Calculated properties

- Sc at the Σ7 [-111] symmetric tilt boundary with a (321) boundary plane in bcc Mo, solute concentration at the boundary of 1 atom/0.93 nm²: PBEsol (remark: only its sign in r2SCAN was checked against measurements) Rice-Wang change in the work of separation per solute atom (negative if embrittling) (solute at its most stable site on either fracture surface) -0.59 eV